First-principles data

## silicon carbide in F4̄3m, Be substituting for Si at the C core of the Lomer edge dislocation, Burgers vector 1/2⟨110⟩, line along ⟨110⟩, glide plane (001), core structure: 5/7 ring, one defect per 12.3 Å of line
r²SCAN results
remark: the crystal between the cell's cores is strongly sheared
nearest-neighbour distance of Be in the bulk, charge state -1: 1.83 Å
Lowdin charge of Be, bulk defect in charge state -1: 1.49 e
local magnetic moment of Be in the bulk host, charge state -1 (Hirshfeld partitioning): 0.05 μB